HSE06 on r²SCAN+rVV10 geometries gives a vacuum-separated Hf0.5Zr0.5O2 (001) slab containing 6 cation planes and constructed from the non-centrosymmetric orthorhombic structure (space group Pca2_1) (polar along c, alternating Hf/Zr cation planes, 26 Å² surface cell with 1 HCl added per face, faces named after the polarization direction as cut) (remark: not checked against measurements; the film left that phase as it relaxed, and what it became depends on the search; sensitive to the arrangement of H; the k-mesh can miss a band edge) an ionisation energy (polarization's positive face) of 9.03 eV, an ionisation energy (polarization's negative face) of 9.03 eV, an electron affinity (polarization's positive face) of 3.99 eV, an electron affinity (polarization's negative face) of 3.99 eV and a theoretical band gap (counting any surface states) of 5.04 eV. one-shot HSE06 on r²SCAN+rVV10 orbitals and geometries predicts that a free-standing (001) film of 6 cation layers cut from antipolar orthorhombic (Pbca) HfO2 (indexed on a 10.0 × 5.2 × 5.0 Å cell, with 2 H2O taken up on each face per 52 Å² cell) (remark: not checked against measurements; sensitive to the arrangement of H; the k-mesh can miss a band edge) has an ionisation energy (face with the higher vacuum level) of 7.90 eV, an ionisation energy (face with the lower vacuum level) of 7.51 eV, an electron affinity (face with the higher vacuum level) of 2.07 eV, an electron affinity (face with the lower vacuum level) of 1.67 eV and a theoretical band gap (counting any surface states) of 5.83 eV. HSE06 on r²SCAN+rVV10 geometries predicts that a free-standing (001) film of 6 cation layers cut from polar orthorhombic (Pca21) ZrO2 (polar axis c, 1×2 cell, with 3 × (OH⁻ added on the positive face and H⁺ added on the negative face) per 53 Å² cell) (remark: not checked against measurements; sensitive to the arrangement of H; the k-mesh can miss a band edge) has an ionisation energy (polarization's positive face) of 7.77 eV, an ionisation energy (polarization's negative face) of 7.20 eV, an electron affinity (polarization's positive face) of 2.52 eV, an electron affinity (polarization's negative face) of 1.94 eV and a theoretical band gap (counting any surface states) of 5.26 eV. one-shot HSE06 on r²SCAN+rVV10 orbitals and geometries predicts that a free-standing (0001) film of 2 cation layers cut from wurtzite (P63mc) ZnO (2×2 cell, with 2 × (OH⁻ added on the positive face and H⁺ added on the negative face) per 36 Å² cell) (remark: not checked against measurements; sensitive to the arrangement of H; the k-mesh can miss a band edge) has an ionisation energy (polarization's positive face) of 5.20 eV, an ionisation energy (polarization's negative face) of 6.18 eV, an electron affinity (polarization's positive face) of 2.02 eV, an electron affinity (polarization's negative face) of 3.00 eV and a theoretical band gap (counting any surface states) of 3.18 eV. one-shot HSE06 on r²SCAN+rVV10 orbitals and geometries predicts that a free-standing rock-salt (Fm-3m) MgO(110) slab with 10 cation layers ((2×2) surface cell of 50 Å², 1 NH3 adsorbed per side) (remark: not checked against measurements; sensitive to the arrangement of H; the k-mesh can miss a band edge) has an ionisation energy (mean of both faces) of 5.69 eV, an electron affinity (mean of both faces) of 1.67 eV and a theoretical band gap (counting any surface states) of 4.02 eV. r²SCAN+rVV10 gives an unsupported 10-cation-layer slab model of the (0001) surface of α-Ga2O3 (corundum, R-3c) (pristine surface, indexed using lattice parameters 5.0, 5.0 and 13.4 Å) (remark: not checked against measurements; the k-mesh can miss a band edge) an ionisation energy (mean of both faces) of 7.12 eV, an electron affinity (mean of both faces) of 3.63 eV and a theoretical band gap (counting any surface states) of 3.49 eV. r²SCAN+rVV10 predicts that a free-standing (10-11) film of 3 cation layers cut from hexagonal (P-3m1) La2O3 (pristine surface, indexed using lattice parameters 3.9, 3.9 and 6.1 Å) (remark: not checked against measurements; the film left that phase as it relaxed, and what it became depends on the search; the k-mesh can miss a band edge) has an ionisation energy (face with the higher vacuum level) of 3.05 eV, an ionisation energy (face with the lower vacuum level) of 2.27 eV, an electron affinity (face with the higher vacuum level) of 1.75 eV, an electron affinity (face with the lower vacuum level) of 0.97 eV and a theoretical band gap (counting any surface states) of 1.30 eV. HSE06 on r²SCAN+rVV10 geometries gives an unsupported ultrathin film of rutile-phase TiO2 (P42/mnm) consisting of 4 cation planes parallel to (110) (without adsorbed species) (remark: not checked against measurements; the k-mesh can miss a band edge) an ionisation energy (mean of both faces) of 8.46 eV, an electron affinity (mean of both faces) of 4.81 eV and a theoretical band gap (counting any surface states) of 3.65 eV. one-shot HSE06 on r²SCAN+rVV10 orbitals and geometries gives a freestanding (11-20)-oriented film of wurtzite GaN (P63mc, 10 cation layers thick) (HCl adsorbed on both faces, 1 per 29 Å² on each) (remark: not checked against measurements; sensitive to the arrangement of H; the k-mesh can miss a band edge) an ionisation energy (mean of both faces) of 7.60 eV, an electron affinity (mean of both faces) of 4.52 eV and a theoretical band gap (counting any surface states) of 3.08 eV. one-shot HSE06 on r²SCAN+rVV10 orbitals and geometries gives an unsupported 8-cation-layer slab model of the (110) surface of cubic fluorite CeO2 (Fm-3m) (2 O replaced by 2 F apiece on each surface per 42 Å² cell) (remark: not checked against measurements; the k-mesh can miss a band edge) an ionisation energy (mean of both faces) of 9.89 eV. r²SCAN+rVV10 gives an unsupported 6-cation-layer slab model of the (11-20) surface of α-Al2O3 (corundum, R-3c) (reference cell for hkl: 4.8 × 4.8 × 13.0 Å, adsorbate loading per face: 4 HF per 36 Å²) (remark: not checked against measurements; some molecules are loosely bound and turn easily; sensitive to the arrangement of H; the k-mesh can miss a band edge) an ionisation energy (mean of both faces) of 8.07 eV, an electron affinity (mean of both faces) of 1.11 eV and a theoretical band gap (counting any surface states) of 6.96 eV. r²SCAN+rVV10 gives a freestanding (10-10)-oriented film of wurtzite AlN (P63mc, 6 cation layers thick) ((2×1) surface cell of 31 Å², 2 NH3 adsorbed per side) (remark: not checked against measurements; sensitive to the arrangement of H; the k-mesh can miss a band edge) an ionisation energy (mean of both faces) of 5.28 eV, an electron affinity (mean of both faces) of 1.12 eV and a theoretical band gap (counting any surface states) of 4.17 eV.